- SrGa₂TiN₄ (P3₁21): r²SCAN, of the electrons alone, at long wavelengths optical birefringence 0.037, index of refraction (n) 2.500
- Li₂MgSn₂Te₄ (R3̄m): r²SCAN, of the electrons alone, at long wavelengths optical birefringence 0.324, index of refraction (n) 3.467
- ScGaN₂ (Pmc2₁): r²SCAN, of the electrons alone, at long wavelengths optical birefringence 0.036, index of refraction (n) 2.437
- NdPaO₄ (R3̄m): r²SCANh, of the electrons alone, at long wavelengths optical birefringence 0.020, index of refraction (n) 2.158